Within r2SCAN, a F–P defect pair (F_i–P_Si) in 4H-silicon carbide (space group P63mc) (4H polytype, 0 charge state, Si site with 4 C neighbors at 1.88–1.89 Å) (remark: such values missed their lab check) is found to have a C 1s binding energy shift relative to defect-free bulk in the initial-state approximation (single atom 2.8 Å from the defect centre) of -0.18 eV, a C 1s binding energy shift relative to defect-free bulk in the initial-state approximation (single atom 2.9 Å from the defect centre) of 0.89 eV, a Si 2p binding energy shift relative to defect-free bulk in the initial-state approximation (single atom 3.1 Å from the defect centre) of 0.11 eV, an initial-state C 1s core-level shift (CLS) in binding energy vs. pristine bulk, mean over 2 atoms 3.3 Å from the defect centre of -0.46 eV and a Si 2p binding energy shift relative to defect-free bulk in the initial-state approximation (single atom 4.0 Å from the defect centre) of 0.19 eV.